Q: What does transition-state theory on PBEsol with r²SCAN+rVV10's prefactor give for a single Zn adatom at an A step (with a square microfacet) of Re(0001) (remark: the same calculation in r2SCAN+rVV10 missed its lab check on barriers)?
A: The hop frequency per pathway on the terrace at 25 °C is 2.6e+10 s⁻¹ and the hop frequency per pathway on the terrace at 100 °C is 6.3e+10 s⁻¹.

Task: estimate the transition-state theory on r²SCAN+rVV10 result for an isolated Fe adatom at the B-type step (triangular microfacet) on Ir(111) (remark: this method missed its lab check on barriers).
Answer: hop frequency per pathway on the terrace at 25 °C 1.2e+08 s⁻¹, hop frequency per pathway on the terrace at 100 °C 9.1e+08 s⁻¹, hop frequency per pathway on the terrace at 250 °C 9.3e+09 s⁻¹ and hop frequency per pathway on the terrace at 400 °C 3.4e+10 s⁻¹